formula & space group & case & functional & remark & result \\
\hline
beta-silicon nitride & P6₃/m & phosphorus–oxygen complex (PSi–ON), charge +1, spin 1/2, on the N site with 3 Si at a mean 1.73 Å, about Cs symmetry, nucleus: N with 1 P at 1.66 Å and 2 Si at 1.78 to 1.79 Å, 1.66 Å from the atom with the most spin, mean of 2 alike & r²SCAN on HSE06 geometries & this charge is never the stable one; in a test radical the isotropic part was over 25% off the all-electron value & isotropic hyperfine parameter A_iso of ¹⁴N 20.0 MHz; nitrogen-14 anisotropic hyperfine parameter (A∥ − a)/2 5.63 MHz \\
wurtzite gallium nitride & P6₃mc & cobalt interstitial (Coᵢ), charge +1, spin 1, about C3v symmetry, nucleus: N with 4 Ga at 1.94 to 2.06 Å and 1 Co at 2.13 Å, 2.13 Å from the atom with the most spin, mean of 3 alike & HSE06 & - & isotropic hyperfine parameter A_iso of ¹⁴N 5.96 MHz; nitrogen-14 anisotropic hyperfine parameter (A∥ − a)/2 0.87 MHz; quadrupolar coupling constant C_Q for nitrogen-14 0.57 MHz; EFG asymmetry parameter η 0.21; Voronoi spin population of the atom 0.011 electrons; spin-up minus spin-down s occupation in the atom's PAW sphere 0.004 electrons \\
2H-aluminum nitride & - & hydrogen–vacancy complex (Hᵢ–V_N), charge +1, spin 1/2, about C1 symmetry, nucleus: N with 4 Al at 1.86 to 1.89 Å, 1.86 Å from the atom with the most spin, mean of 2 alike & DD-PBE0 on HSE06 geometries & this charge is never the stable one & isotropic hyperfine parameter A_iso of ¹⁴N 16.9 MHz; nitrogen-14 anisotropic hyperfine parameter (A∥ − a)/2 2.33 MHz; Voronoi spin population of the atom 0.050 electrons \\
Si2N2O & Cmc21 & Cu on Si's site, charge -1, spin 1, about C1 symmetry, nucleus: N with 2 Si at 1.69 Å and 1 Cu at 1.89 Å, 1.89 Å from the atom with the most spin & DD-PBE0 on HSE06 geometries & - & isotropic hyperfine parameter A_iso of ¹⁴N 23.4 MHz; nitrogen-14 anisotropic hyperfine parameter (A∥ − a)/2 6.51 MHz; quadrupolar coupling constant C_Q for nitrogen-14 -2.21 MHz; Voronoi spin population of the atom 0.309 electrons \\